DFT results

| formula | symmetry | functional | result |
|---|---|---|---|
| tetragonal spinel cupric chromite | - | Boltzmann equation in r²SCAN+U | share of the lattice thermal conductivity that is tunnelling between modes at 300 K by the Boltzmann equation in r2SCAN+U 7.65 %; mean width of the phonons, as a share of their frequency, at 300 K by the Boltzmann equation in r2SCAN+U 2.56 % |
| ZnCoF6 | R-3 | Boltzmann equation in r²SCAN+U | share of the lattice thermal conductivity that is tunnelling between modes at 300 K by the Boltzmann equation in r2SCAN+U 5.43 %; mean width of the phonons, as a share of their frequency, at 300 K by the Boltzmann equation in r2SCAN+U 3.04 % |
| CuVO4 | Imma | Boltzmann equation in r²SCAN+U+rVV10 | share of the lattice thermal conductivity that is tunnelling between modes at 300 K by the Boltzmann equation in r2SCAN+U 8.30 %; lattice thermal conductivity in its worst direction at 300 K by the Boltzmann equation in r2SCAN+U 1.38 W/(m K); ratio of the best direction's lattice thermal conductivity to the worst's at 300 K by the Boltzmann equation in r2SCAN+U 11.71; mean width of the phonons, as a share of their frequency, at 300 K by the Boltzmann equation in r2SCAN+U 3.67 %; mean lattice thermal conductivity at 300 K by the Boltzmann equation in r2SCAN+U 8.09 W/(m K) |
| Cu2CdO4 | I4_1/a | Boltzmann equation in r²SCAN+U | share of the lattice thermal conductivity that is tunnelling between modes at 300 K by the Boltzmann equation in r2SCAN+U 3.93 %; ratio of the best direction's lattice thermal conductivity to the worst's at 300 K by the Boltzmann equation in r2SCAN+U 1.26; lattice thermal conductivity in its worst direction at 300 K by the Boltzmann equation in r2SCAN+U 8.50 W/(m K); mean width of the phonons, as a share of their frequency, at 300 K by the Boltzmann equation in r2SCAN+U 1.48 %; mean lattice thermal conductivity in r2SCAN+U at 300 K 9.20 W/(m K) |
| Mg3NiO4 | Pm-3m | Boltzmann equation in r²SCAN+U | share of the lattice thermal conductivity that is tunnelling between modes at 300 K by the Boltzmann equation in r2SCAN+U 2.00 %; mean width of the phonons, as a share of their frequency, in r2SCAN+U at 300 K 0.9 % |
| VSiO3 | C2/c | Boltzmann equation in r²SCAN+U | share of the lattice thermal conductivity that is tunnelling between modes at 300 K by the Boltzmann equation in r2SCAN+U 2.00 %; mean width of the phonons, as a share of their frequency, at 300 K by the Boltzmann equation in r2SCAN+U 0.70 % |
| NaMn(CO3)2 | P-1 | Boltzmann equation in r²SCAN+U | share of the lattice thermal conductivity that is tunnelling between modes at 300 K by the Boltzmann equation in r2SCAN+U 5.62 %; mean width of the phonons, as a share of their frequency, at 300 K by the Boltzmann equation in r2SCAN+U 1.94 % |
| Sr5Cu2O8 | I4/mmm | Boltzmann equation in r²SCAN+U | share of the lattice thermal conductivity that is tunnelling between modes at 300 K by the Boltzmann equation in r2SCAN+U 9.13 %; ratio of the best direction's lattice thermal conductivity to the worst's at 300 K by the Boltzmann equation in r2SCAN+U 1.20; lattice thermal conductivity in its worst direction at 300 K by the Boltzmann equation in r2SCAN+U 4.52 W/(m K); mean width of the phonons, as a share of their frequency, at 300 K by the Boltzmann equation in r2SCAN+U 2.45 %; mean lattice thermal conductivity at 300 K by the Boltzmann equation in r2SCAN+U 4.81 W/(m K) |